Computed values

Task: estimate the SG4 result for a film with its surfaces parallel to the (001) planes of intermetallic Au4Ag3In2 (thickness t ≈ 8 Å (ordered-cell indices), Sn substitution at the outermost Ag sites).
Answer: work function 4.49 eV